When a neutral scandium-on-rhodium antisite (site 2 of 2) in Sc4FeRh3 (I4/mmm) (32-atom simulation cell) is calculated with HSE (remark: doubtful: the average over energy may be far from the value at the Fermi level itself, and can even change the other way), the density of states within about 0.4 eV of the Fermi energy is 0.306 states/eV per atom.

We ran HSEsol on RbO8 (P4/mmm) and found that its density of states within about 0.4 eV of the Fermi energy is 0.292 states/eV per atom.

We ran r²SCAN on Mo6CuPt (Pm-3) (remark: doubtful) and found that its density of states within about 0.4 eV of the Fermi energy is 0.894 states/eV per atom.

We ran rev-vdW-DF2 on Hf2Nb2S5Te3 (Pm) and found that its density of states within about 0.4 eV of the Fermi energy is 0.499 states/eV per atom.

We ran r2SCAN+rVV10+SOC on TaNb2WS8 (P-6m2) and found that its density of states within about 0.4 eV of the Fermi energy is 0.503 states/eV per atom.

We ran vdW-DF-cx on a neutral zirconium-on-lanthanum antisite in La2ZrPd9 (P4/mmm) (24-atom simulation cell) and found that its density of states within about 0.4 eV of the Fermi energy is 0.174 states/eV per atom.

We ran GGA-PBEsol on a gallium dopant on a platinum site (next to 2 Co, 4 Fe, 2 Ni and 4 Pt) in Fe4Co2Pt5Ni5 (Amm2) (1 of 10 replaced) and found that its density of states within about 0.4 eV of the Fermi energy is 0.877 states/eV per atom, its spin polarization near the Fermi level is -52.65 %, its net spin magnetic moment per cell is 39.34 Bohr magnetons and its largest local spin magnetic moment μ_spin is 2.977 Bohr magnetons.

We ran HSE on an aluminum dopant on a gallium site in Sr2Au3Ga (Pmm2) (1 of 4 replaced) and found that its density of states within about 0.4 eV of the Fermi energy is 0.462 states/eV per atom.

When a vanadium dopant on an indium site in TiAl3-type Pd3In (1 of 8 replaced) is calculated with HISS, the density of states within about 0.4 eV of the Fermi energy is 0.275 states/eV per atom, the spin polarization near the Fermi level is 1.84 % and the largest local spin magnetic moment μ_spin is 2.507 Bohr magnetons.

We ran r²SCAN on a silver dopant on a platinum site (next to 12 Pt) in Pt7Cu (Fm-3m) (1 of 28 replaced) and found that its density of states within about 0.4 eV of the Fermi energy is 1.079 states/eV per atom.

When a carbon dopant on a germanium site (next to 4 Si) in Sn3Ge2Si7 (Cm) (1 of 6 replaced) is calculated with r2SCAN+SOC, the density of states within about 0.4 eV of the Fermi energy is 0.117 states/eV per atom.

We ran r²SCAN on MnPt5Ni6 (Cmmm) and found that its density of states within about 0.4 eV of the Fermi energy is 0.989 states/eV per atom, its spin polarization near the Fermi level is -53.26 % and its largest local spin magnetic moment μ_spin is 3.876 Bohr magnetons.

We ran vdW-DF3-opt1 on a platinum dopant on an iridium site in TiIrCuAl (F-43m) (1 of 8 replaced) and found that its density of states within about 0.4 eV of the Fermi energy is 0.628 states/eV per atom.

When a neutral vacant zinc site in Ba4Mg3Zn (P4/mmm) (32-atom simulation cell) is calculated with BEEF-vdW, the density of states within about 0.4 eV of the Fermi energy is 1.020 states/eV per atom.

We ran GAM on a scandium dopant on a niobium site (next to 3 In, 12 Mn and 1 Nb) in Nb3Mn7FeIn (P3m1) (1 of 9 replaced) and found that its density of states within about 0.4 eV of the Fermi energy is 1.307 states/eV per atom.

We ran OFR2 on a neutral W-on-V antisite in V2WB6 (P6/mmm) (27-atom cell) and found that its density of states within about 0.4 eV of the Fermi energy is 0.455 states/eV per atom.

When HfVMo14 (Cmmm) is calculated with AM05, the density of states within about 0.4 eV of the Fermi energy is 0.574 states/eV per atom.

We ran HSE on As substituting for Sn in Ag2La4HgSn (Pmmm) (1 in 4) and found that its density of states within about 0.4 eV of the Fermi energy is 0.727 states/eV per atom.

We ran GAM on AgCrSnSe4 (Imma) and found that its density of states within about 0.4 eV of the Fermi energy is 0.261 states/eV per atom, its spin polarization near the Fermi level is 31.83 % and its largest local spin magnetic moment μ_spin is 3.418 Bohr magnetons.

We ran BEEF-vdW on a neutral vacant zinc site in RhPt2Zn (Cmmm) (32-atom simulation cell) and found that its density of states within about 0.4 eV of the Fermi energy is 0.808 states/eV per atom.

When a neutral Zn vacancy (next to 4 Cu, 2 Rh and 6 Zn) in RhCu2Zn5 (C2/m) (32-atom cell) is calculated with GGA-PBEsol, the density of states within about 0.4 eV of the Fermi energy is 0.289 states/eV per atom.

We ran r²SCAN on Hf4InGa (P4/mcc) and found that its density of states within about 0.4 eV of the Fermi energy is 0.941 states/eV per atom.

When Pd6NiCu (C2/m) is calculated with r²SCAN, the density of states within about 0.4 eV of the Fermi energy is 1.052 states/eV per atom, the spin polarization near the Fermi level is -32.55 % and the largest local spin magnetic moment μ_spin is 1.203 Bohr magnetons.

When Sc4HfZr3Ir4Co4 (P-43m) is calculated with TASK, the density of states within about 0.4 eV of the Fermi energy is 0.312 states/eV per atom, the spin polarization near the Fermi level is 58.26 % and the largest local spin magnetic moment μ_spin is 1.585 Bohr magnetons.

We ran r²SCAN on Al10As3P5Sb2 (Pm) and found that its density of states within about 0.4 eV of the Fermi energy is 0.237 states/eV per atom.

When Ti8CN3 (P-4m2) is calculated with mBEEF, the density of states within about 0.4 eV of the Fermi energy is 0.498 states/eV per atom.

When Sc3Si2 (P4/mbm) is calculated with vdW-DF3-opt2, the density of states within about 0.4 eV of the Fermi energy is 0.927 states/eV per atom.

We ran TM on Nb2Pd (Fmmm) and found that its density of states within about 0.4 eV of the Fermi energy is 0.774 states/eV per atom.

When Ba3AuGa (Fmmm) is calculated with HSE, the density of states within about 0.4 eV of the Fermi energy is 0.678 states/eV per atom.

We ran optPBE-vdW on Ga substituting for Al in LaNiAl (P21/c) (1 in 8) and found that its density of states within about 0.4 eV of the Fermi energy is 0.709 states/eV per atom.

We ran TPSS on a neutral N vacancy (next to 3 Al and 1 Ga) in Ga2AlN2P (P3m1) (24-atom cell) and found that its density of states within about 0.4 eV of the Fermi energy is 0.172 states/eV per atom.

We ran GGA-PBEsol on a neutral vacant zirconium site in Zr2PtPdAl2 (P-6m2) (36-atom simulation cell) and found that its density of states within about 0.4 eV of the Fermi energy is 0.598 states/eV per atom.